- TiRu(100)/K₂PtCl₆(100): r2SCAN+rVV10 (remark: this method failed a lab check: work of separation) work of separation 1.27 J/m²
- rhombohedral BaTiO₃(112̄0)/Ge(110), coincidence cell 2: r2SCAN+rVV10 with HSE06 band edges valence offset (film less substrate) -3.74 eV, conduction offset (film less substrate) -0.746 eV; vs experiment: the interface of Ge with BaTiO3: conduction band offset 0.1 eV (in size, approximate; epitaxial a-axis film on Ge with half-monolayer Sr template)
- a-HfSiO₄–Ga₃Zr interface: r2SCAN (remark: a learned potential made the glass; this method failed a lab check: effective work function on HfO₂) effective work function 4.14 eV
- Fm-3m RbF(100) on Pm-3m RbCaF3(100): r2SCAN+rVV10 work of separation 0.506 J/m², shortest distance across 2.40 Å, interface dipole -0.712 eV
- SrF₂(111)/hexagonal CdS(101̄0): r2SCAN+rVV10 work of separation 0.549 J/m², shortest distance across 2.35 Å, interface dipole -0.814 eV
- Fm-3m Rh(111) on Fm-3m NaI(110), fit 4: r2SCAN+rVV10 (remark: this method failed a lab check: work of separation) work of separation 0.780 J/m²
- Nb₃Te₄(101̄0)/rhombohedral LaAlO₃(101̄4): r2SCAN+rVV10 shortest distance across 1.92 Å, interface dipole 0.478 eV
- TiGe₂/CdS(0001) stack: r2SCAN interface energy 0.234 J/m²
- Cmcm TiSi2(001) on Fm-3m Na2Se(111): r2SCAN+rVV10 shortest distance across 2.82 Å, interface dipole 1.44 eV
- Au(110)/RuIn₃(101): r2SCAN+rVV10 shortest distance across 2.74 Å, interface dipole 0.858 eV
- P-4m2 AlInAs2(100) [zincblende (110)] on Pm-3m BaZrO3(110): r2SCAN+rVV10 work of separation 1.76 J/m², shortest distance across 1.80 Å, interface dipole 1.95 eV
- β-(InₓGa₁₋ₓ)₂O₃ (x = 0.125)/β-Al₀.₇₅In₀.₅Ga₀.₇₅O₃ heterojunction grown on β-In₀.₂₅Ga₁.₇₅O₃(010): a dielectric-dependent hybrid + SOC (remark: this method failed a lab check: barrier for holes) hole barrier from the first layer into the second -0.0431 eV
- rhombohedral GeTe(112̄0)/InAs(110): r2SCAN+rVV10 with HSE06 band edges valence offset (film less substrate) 0.624 eV, conduction offset (film less substrate) 1.04 eV
- LiZnP(110)/CaGeN₂(001): r2SCAN+rVV10 work of separation 1.22 J/m², shortest distance across 1.73 Å, interface dipole 0.622 eV
- Nb4Sn3 (I-43d): r2SCAN volume 20.3 Å³ per atom
- P63mc AlN(11-20) on R-3c Al2O3(01-12), fit 2: r2SCAN+rVV10 work of separation 3.71 J/m², shortest distance across 1.80 Å, interface dipole -0.197 eV
- Nb₄AlC₃(0001) contact on cubic ZnS(110): r2SCAN+rVV10 with HSE06 band edges (remark: this method failed a lab check: a barrier's change between two metals on one substrate) electron barrier 0.851 eV, hole barrier 2.55 eV
- TiIr₃(100)/Au(100): r2SCAN+rVV10 work of separation 4.09 J/m², shortest distance across 2.67 Å, contact potential -0.0674 eV
- NbSb₂(201̄)/Cu(110): r2SCAN+rVV10 work of separation 2.26 J/m², shortest distance across 2.47 Å, contact potential 0.276 eV
- TaRu(111)/AgScSe₂(101̄0): r2SCAN+rVV10 shortest distance across 2.45 Å
- In₀.₃₁₂₅Al₀.₆₈₇₅As₀.₄₃₇₅Sb₀.₅₆₂₅/Al₀.₆₂₅Ga₀.₃₇₅As₀.₁₂₅Sb₀.₈₇₅ heterojunction grown on InAs(001): HSE06 + SOC electron barrier from the first layer into the second 0.212 eV, hole barrier from the first layer into the second -0.180 eV, calculated first layer's gap 1.31 eV, calculated second layer's gap 1.35 eV
- Cmcm ScGe2(010) on Fm-3m Ag(100), fit 2: r2SCAN+rVV10 work of separation 2.22 J/m², shortest distance across 2.58 Å, contact potential 0.749 eV
- Y₂Si₂O₇(110)/Al₆Ge₅(112̄0): r2SCAN+rVV10 work of separation 1.02 J/m², shortest distance across 1.84 Å, interface dipole -1.46 eV
- interface between Ag(111) and BaO-terminated cubic perovskite-structured BaZrO₃(001): r2SCAN+rVV10 (remark: this method failed a lab check: a work of adhesion's change between two substrates) work of separation 0.590 J/m², work of adhesion (at most twice the metal's surface energy) 0.586 J/m², contact angle 122 degrees